First-principles data

AM05 gives Pb3Hg2Te5 (lead mercury telluride) in #166 (remark: doubtful: it includes the strain energy of another functional's geometry) a ΔH_f of -0.22 eV per atom.
HSE06+D3(BJ) predicts that V2W2SSe7 in #156 has a maximum local spin moment of 1.238 Bohr magnetons.
PBEsol predicts that B3Al3As2Sb4 in #156 has a K_0 of 68 GPa.
PET-OMat-S (machine-learned potential) gives the Ca-Y-Li-Ga compound CaYLi2Ga2 in #164 a Hill-averaged shear modulus G_H of 19.67 GPa, a Young's modulus E in the Hill approximation of 49.22 GPa, an elastic modulus C11 of 74.87 GPa, an elastic modulus C12 of 22.58 GPa, an elastic modulus C13 of 15.24 GPa and an elastic modulus C33 of 49.17 GPa.
r²SCAN predicts that the Mn-Co-Ni compound MnCoNi14 in #38 (-3.6% axial strain in the [010] direction) has a V/N of 10.5 Å³/atom.
r2SCAN+D3(BJ) predicts that Sn2NbTe3SSe2 in #8 has a ΔH_f of -0.44 eV per atom.
PBEsol gives Ba2CaScTi2O9 in P-3m1 a density of states N(E) averaged over approximately E_F ± 0.4 eV of 0.485 states/eV per atom.
SCAN+rVV10 predicts that KP3O8 in C2/m has an onset energy of strong light absorption (abs. coeff. 10/μm) of 7.619 eV, an optical reflectance for 589 nm light of 5.892 %, a real part of the complex refractive index at 589 nm of 1.641, an optical extinction coefficient at a wavelength of 589 nm of 0.000, a real part of the complex refractive index at 193 nm of 1.866 and an optical extinction coefficient at a wavelength of 193 nm of 0.036.
r²SCAN gives Ag4ZnMgSi2S8 in #38 (remark: doubtful) a hole effective mass (harmonic mean over directions) of 1.150 mₑ.
HSE06@PBE predicts that a sheet of HfSn2S6 (+4.8% biaxial strain in its plane) has an ionization potential (IP) of 7.39 eV.
r²SCAN gives VGeO4 in #47 a V/N of 9.6 Å³/atom.
HSE12s gives Eu2Zn2GeSn in P-6m2 (remark: doubtful: it relaxed to a cell whose proportions differ from the given one's by over 8%) a V/N of 26.3 Å³/atom.